Computed values

titanium trialuminide (Al3Ti) (I4/mmm), randomly distributed Al_Ti substitutional defects, D0_22 phase, defects on 48% of Ti sites, or 12.0 per 100 total sites by LDA on PBEsol geometries (remark: a cell changed shape, which a film might not allow) → density of states at the Fermi level 0.44 states/(eV atom)